compound, space group, system, method, remark, result
"near-interface V_O, monoclinic HfO2(001) on amorphous SiO2", -, "0.5 Å into the monoclinic HfO2 from interface 2, total charge 0, reaction: the O vacancy + H2 → 2 H on its cations", HISS + transition-state theory with a kT/h prefactor, one path at one site in one model; not checked against measurements, "log10 k_r (s⁻¹, ZPE-corrected, T = 125 °C) -20.8; log10 k_r (s⁻¹, ZPE-corrected, T = 400 °C) -6.8"
a-In-Si-O (In:Si = 5:1) containing an H_i defect, -, -, DD-PBE0, a learned potential made the glass; not checked against measurements, "site-to-site standard deviation of the minimum single-hop proton migration barrier to another O, q = +1 0.30 eV"
amorphous Al2O3 on an amorphous InGaZnO4 substrate, -, "O vacancy with added N (charge +4; spin moment 1 μB; 0.4 Å into the amorphous Al2O3 from the interface; nearest its centre are N at 0.0 Å, O at 1.3 Å and O at 1.5 Å) in a stack", PBEsol on HSE06 geometries, atoms' shifts narrowly missed their lab check; one small model of the interface; includes a wider rearrangement of the stack; an unsure alignment; atoms move off their sites; the passivant doesn't stay bonded at the defect, "defect-induced O 1s core-level binding-energy shift without final-state effects, for an individual atom 1.3 Å from the defect centre 3.04 eV; defect-induced O 1s core-level binding-energy shift without final-state effects, for an individual atom 1.5 Å from the defect centre 3.92 eV; defect-induced O 1s core-level binding-energy shift without final-state effects, for an individual atom 2.5 Å from the defect centre -0.11 eV; initial-state Al 2p core-electron binding energy shift (ΔCEBE) induced by the defect on one atom lying 2.7 Å from its centre, the lower in value of 2 classes at that radius 1.51 eV; defect-induced ΔE_B(Al 2p) (initial state, one atom 2.7 Å from the defect center, higher of 2 distinct values there) 1.88 eV; defect-induced O 1s core-level binding-energy shift without final-state effects, for an individual atom 2.7 Å from the defect centre 0.45 eV"
"tetragonal (P42/nmc) ZrO2 with Sc on 6.25% of the cation sites, compensating vacancies on 1.56% of the O sites and uncompensated vacancies on 3.12% of the O sites", -, "stress-free, one quasi-random Zr30Sc2O61 cell", HSE06 on r²SCAN+rVV10 geometries, the same calculation in r2SCAN+rVV10 missed its lab check, "energy difference from the polar Pca2_1 phase, E − E(Pca2_1) 6.6 meV per formula unit"
cubic TaC (tantalum carbide), #225, "free-standing 1.93 nm thick (111) film, 15 atomic planes thick, tantalum outermost on each side", RPBE on rescaled r²SCAN geometries, not checked against measurements, "E − E_bulk per atom (0 K, μ of excess atoms set to that of metallic Ta) 0.127 eV/atom; excess energy per unit nominal surface area at 0 K with metallic tantalum as the reference for surplus atoms 1.74 J/m²"
aqueous oxidation of the Si-Si bond of SiH2-SiH2 in the ring SiH2(SiH2)5 (a cluster model of amorphous silicon) by peracetic acid, -, "single-step oxidation in 1 M etchant, 3 extra water molecules treated explicitly", PBE0-D3(BJ)/SMD//B3LYP-D4, this method missed its lab check, "free energy of the pre-reaction complex with respect to the isolated reactants at 25 °C 31.3 kJ/mol; ΔG‡ (separated-reactant reference), 2 Si-O bonds form while Si-Si and O-O break and 4 H transfer, 25 °C 104.5 kJ/mol; product-complex free energy at 25 °C, referenced to the free reactants -433.3 kJ/mol"
amorphous indium gallium oxide with an atomic In:Ga ratio of 2:1, -, "O atom (bonded to 4 In; 3.05 Å from the defect) at interstitial H (charge -1; as a hydroxyl; nearest metals In at 2.6 Å, In at 2.6 Å, Ga at 2.8 Å, Ga at 2.9 Å and In at 2.9 Å)", r²SCAN, "not checked against measurements; a learned potential made the glass; it may ionize in a larger cell; metals trap two of the electrons, and in HSE06 such forms are almost never as stable as charge +1; includes a lasting rearrangement of the glass; without the cell's charged background, about 0.2 eV higher per unit of positive charge; with the core hole its sign may differ", initial-state O 1s core-level binding energy shift relative to the O average in the defect-free film 0.09 eV; initial-state O 1s core-level binding energy shift relative to the same atom in the defect-free structure -0.07 eV
H-capped GaP(001)-2×2, -, "reaction Mg(C5H5)2(g) + H* → MgC5H5* + C5H6(g) (exchange with a surface group; the molecule's C atom bonds to the surface group's H atom, and the rest of the molecule stays on the surface) at a surface P atom, a single H on every dimer, surface cell of 1.18 nm²", r²SCAN+rVV10, not checked against measurements, "energy of reaction from isolated reactants to adsorbed products, before any product desorbs -0.12 eV; E_des of the gaseous product 0.29 eV"
a-CaMgSi2O6, -, "reaction Si-O + NH3 → Si-NH2 + H-O of one molecule with one Si-O bond, one typical bond, r(Si–O) = 1.68 Å, CN(attacked Si) = 4 O, CN(leaving O) = 2 Si + 1 Ca, θ at O = 89°, 124° relative to the bond", rev-vdW-DF2 on r²SCAN+rVV10 geometries, "barely checked against measurements; a learned potential made the glass; other bonds change too; probably about 0.2 eV too low, to judge by coupled cluster on molecules; the search is unsure in glasses with a metal; the highest of 2 saddles; includes a lasting rearrangement of the glass", transition-state energy relative to the gas-phase molecule and pristine glass 1.91 eV
"free-standing TiO2(110) thin film (rutile, P42/mnm, 6 cation layers)", -, "2×1 cell, bare, 2 In and 1 V_O per 38 Å² cell with In substituted for Ti, dopants in the outermost cation layer", one-shot HSE06 on r²SCAN+rVV10 orbitals and geometries, not checked against measurements; one-shot gaps come out too wide in this compound; the k-mesh can miss a band edge, "electron affinity (E_vac − E_C), near-dopant face 3.92 eV; far-side electron affinity 4.39 eV; calculated energy band gap (counting any surface states) 3.95 eV"
five-coordinate site of ScF3(100), -, "ligand transfer F* + AlCl(CH3)2 → Cl* + AlF(CH3)2, which hands Cl to a top Sc atom (originally bonded to 5 F; already with 1 Cl in place of as many F), 1.62 nm² slab cell", ωB97M-V//r²SCAN+rVV10, not checked against measurements; other bonds change too, ΔE_r from the lowest-energy bound state found to the separated products 2.63 eV
N_O near the SiO2/GaN heterointerface on the polar faces, -, "1.3 Å from the Ga-face GaN (0001) interface (interface 1) into the amorphous SiO2, bonded to 1 Ga + 1 Si", HSE, one site in one model; this method missed its lab check, defect effective U parameter centered on charge state 0 1.08 eV
cubic Ag (silver), #225, copper substitutional, r²SCAN, -, partial charge on copper from Bader analysis 0.12 e; atomic magnetic moment of copper 0 μB; d_min(Cu-Ag) 2.85 Å
the reaction Mo(NH2)Br4* + H* → Mo(NH2)Br3* + HBr* on Mo/N-terminated β-Mo2N(001), -, -, harmonic transition-state theory on optB88-vdW//rev-vdW-DF2, "the same calculation in rev-vdW-DF2 missed its lab check on barriers; the path's real top is probably higher; only an estimate, as no saddle converged", "log10 of the forward rate constant in site⁻¹ s⁻¹ at 200 °C and unit coverages -10.4; log10 of the forward rate constant in site⁻¹ s⁻¹ at 300 °C and unit coverages -6.1; log10 of the forward rate constant in site⁻¹ s⁻¹ at 400 °C and unit coverages -3.0; log₁₀(k_−1/s⁻¹), reverse step, per site with θ = 1 for each reacting adsorbate, T = 300 °C 4.4"
theta-alumina, -, "hafnium-for-aluminum substitution neighboring a magnesium-for-aluminum substitution, charge +1, spin 1/2, on the Al site with 6 O at a mean 1.93 Å and the Al site with 6 O at a mean 1.93 Å, about C1 symmetry, nucleus: O with 2 Al at 1.83 to 1.96 Å and 1 Mg at 2.08 Å, with the most spin", DD-PBE0 on HSE06 geometries, "HSE06, which gave the structure, may spread the hole too far", ¹⁷O A_iso -58.0 MHz; anisotropic ¹⁷O hyperfine coupling constant b (A∥ = a + 2b) -128 MHz; C_Q(¹⁷O) -14.9 MHz; net unpaired spin inside the atomic Voronoi polyhedron 0.855 electrons
ordered Hf0.5Zr0.5O2, #2, "scandium-for-hafnium substitution, chemically ordered alloy", HSE, a further charge may be stable; not checked against measurements, most positive thermodynamically stable charge state 1 e; lowest stable charge state -1 e